According to DFT-LDA, MoSeTe (space group P3m1, trigonal) (remark: doubtful: it includes the strain energy of another functional's geometry) has a total energy minus that of the P6̄m2 configuration in which 0% of pairs are unlike of -2.394 meV atom⁻¹.